r2SCAN+rVV10 with HSE06 band edges gives P42/nmc ZrO2(001) on P63/mmc BN(0001), fit 2 a valence-band offset (ZrO₂ minus BN) of -2.15 eV and a conduction-band offset (ZrO₂ minus BN) of -1.97 eV.

r2SCAN+rVV10 gives CuSe₂ (010) (Pnnm) on ZnS (100) (F4̄3m) (remark: this method failed a lab check: work of separation) a separation work of 0.407 J m⁻².

r2SCAN+rVV10 with HSE06 band edges predicts that Fm-3m NaCl(110) on Pbam Bi2Al4O9(010), fit 2 has a valence-band offset (NaCl minus Bi₂Al₄O₉) of -1.34 eV and a conduction-band offset (NaCl minus Bi₂Al₄O₉) of 1.48 eV.

HSE06 + SOC predicts that Hg0.6875Cd0.3125Te/Hg0.375Cd0.625Te on CdTe(001) has a conduction-band offset (Hg₀.₃₇₅Cd₀.₆₂₅Te minus Hg₀.₆₈₇₅Cd₀.₃₁₂₅Te) of 0.355 eV, a valence-band offset (Hg₀.₆₈₇₅Cd₀.₃₁₂₅Te minus Hg₀.₃₇₅Cd₀.₆₂₅Te) of 0.143 eV, a computed band gap of Hg₀.₆₈₇₅Cd₀.₃₁₂₅Te of 0.105 eV and a computed band gap of Hg₀.₃₇₅Cd₀.₆₂₅Te of 0.603 eV.

r2SCAN+rVV10 predicts that the Pd (111)–orthorhombic perovskite-structured NaTaO₃ (120) interface (remark: this method failed a lab check: a work of adhesion's change between two substrates) has an ideal work of separation (W_sep) of 0.880 J m⁻², a min(W_sep, 2γ_metal) of 0.882 J m⁻² and a wetting angle θ of 122 deg.

r2SCAN+rVV10 gives Be(0001) on La2O3(0001) (A-type sesquioxide structure) (remark: this method failed a lab check: a work of adhesion's change between two substrates) an ideal work of separation (W_sep) of 1.28 J m⁻², a min(W_sep, 2γ_metal) of 1.28 J m⁻² and a wetting angle θ of 111 deg.

r²SCAN predicts that MnThGeO in P4/nmm has a maximum atomic magnetic moment μ_max of 3.75 Bohr magnetons, a magnetization of 0.00 T, an unsigned degree of spin polarisation at E_F of 0.00 % and an energy advantage of parallel spin alignment over the best alternative arrangement of -294 meV per magnetic atom.

r2SCAN+rVV10 predicts that V4CN in P-3m1 (partner: Cu(111)) has an interfacial adhesion work W_adh with Cu(111) at the r²SCAN+rVV10 level of 4.23 J m⁻² and a ratio of work of adhesion to work of cohesion for the interface with Cu(111) (DFT, r2SCAN+rVV10) of 1.14.

r²SCAN predicts that a Ni₂Ta₃Th(112̄0) slab in P6/mmm (no spin) has a surface energy σ of 2.14 J m⁻².

r2SCAN+rVV10 with HSE06 band edges gives P63mc AlN(10-10) on Pna21 ZnSiN2(100) a valence-band offset (AlN minus ZnSiN₂) of -0.496 eV and a conduction-band offset (AlN minus ZnSiN₂) of 0.268 eV.

r²SCAN gives CoN in F-43m a maximum atomic magnetic moment μ_max of 1.12 Bohr magnetons, a magnetization of 0.00 T, an unsigned degree of spin polarisation at E_F of 0.00 % and an energy advantage of parallel spin alignment over the best alternative arrangement of -37 meV per magnetic atom.

r2SCAN+rVV10 with HSE06 band edges predicts that the SrS (100) (Fm3̄m)/Si (100) (Fd3̄m) heterojunction has a valence-band offset (SrS minus Si) of -2.07 eV and a conduction-band offset (SrS minus Si) of 0.229 eV.